Calculated properties

Ca3ZnO4 (P-43m) by DFT (PBE) → formation energy per atom -2.38 eV atom⁻¹
HgGeBr3Cl3, sheet by PBE+D3 (remark: doubtful: it includes the strain energy of another functional's geometry) → mixing energy relative to isostructural HgGeCl6 and HgGeBr6 sheets -8.050 meV atom⁻¹
ordered Sn0.5Ge0.5 (Pmma), indium atom occupying a tin lattice site, 6.25% In by DFT (PBEsol) → lattice parameter a 4.253 Å, lattice parameter b 4.331 Å, unit-cell edge length c 6.188 Å, mean distance between the dopant and its 4 nearest neighbours 2.686 Å, relative change in volume per atom -0.229 %
(110) Ge1 Mo1 Si1 surface (I4mm), 11.5 Å film by DFT (PBE) → work function 4.16 eV
(11-20) S1 Ti1 surface (P-6m2), 8.2 Å film by DFT (PBE) → specific surface energy 1.63 J/m2
O3 Sc2 (R-3c), neutral oxygen self-interstitial, 40-atom cell, O-rich by DFT-LDA (remark: doubtful: it includes the strain energy of another functional's geometry) → formation energy 0.70 eV
(001) Rh3 Te4 surface (C2/m), 11.8 Å film by AM05 → N(E) within ~0.2 eV of EF 0.677 states/eV per atom
α-B, neutral helium in an interstitial position, 48-atom cell by HSE06@PBE → theoretical widest band gap in the vicinity of the Fermi level 2.022 eV, theoretical E_LUMO − E_HOMO 2.022 eV [measured: undoped B (β-B, R-3m): band gap = 1.5 eV]
O2 Pb4 Se1 Te1 (P2/m) by MACE-MPA-0 (machine-learned potential) → volume 24.6 A^3/atom
Li2MgAg4Cd (R-3m), In substituting for Cd, 1 in 4 by DFT (PBE) → N(E) within ~0.4 eV of EF 0.310 states/eV per atom
(100) Hf1 O2 surface (P42/nmc), 7.1 Å film by DFT (PBEsol) → electron affinity 2.17 eV [measured: Hf1 O2 (phase not stated): electron affinity = 2.7 eV]
(0001) Al1 Sc3 surface (P63/mmc), 9.9 Å film by DFT (PBEsol) → theoretical band gap Eg 0.00 eV
ordered PtSe1.5Te0.5 (P3m1) by r2SCAN+D3(BJ) → lattice parameter a 3.822 Å, unit-cell edge length c 10.24 Å
Hf1 N6 Nb2 Ta1 Ti2 (Pmm2) by DFT (PBE) → average distance between Ta and its 6 nearest neighbours 2.233 Å
(110) Ag1 Al3 surface (P2/c), 14.3 Å film by DFT-LDA → N(E) within ~0.2 eV of EF 0.332 states/eV per atom
ScInAlN3 (P3m1), (11-20) surface, 6.2 Å film by DFT (PBEsol) → nearest-neighbor distance averaged over all atoms 2.011 Å, separation of the film's two opposite outermost atomic planes 4.875 Å, separation of the closest pair of atoms 1.901 Å